second transition state in the aqueous cleavage of the Sn-O bond of Sn(CH3)(OH)2-OSn(OH)2CH3 (a cluster model of a tin-oxo resist) by two HF, 3 further explicit waters, etchant at 1 mol/L, its parts already together, a path on which the metal first binds the new group; at this point: Sn-F forms and H transfer / ωB97M-V/SMD//B3LYP-D4 / Wiberg bond index of the Sn–O bond to the leaving group: 0.38 / intrinsic atomic orbital partial charge on the central tin atom: 1.88 e / IAO charge on the leaving O: -0.87 e / forming-bond Sn–F Wiberg index: 0.09
intermediate in the aqueous cleavage of the Sn-O bond of Sn(CH3)2(OH)-OSn(OH)2CH3 (a cluster model of a tin-oxo resist) by F⁻, 3 further explicit waters, etchant at 1 mol/L, a path on which the metal first binds the new group; at this point: with the bond whole and a new group other than water on the metal / ωB97M-V/SMD//B3LYP-D4 / Wiberg bond index of the Sn–O bond to the leaving group: 0.32 / intrinsic atomic orbital partial charge on the central tin atom: 1.77 e / IAO charge on the leaving O: -0.90 e / Wiberg bond order (WBO) of the new tin–fluorine bond: 0.38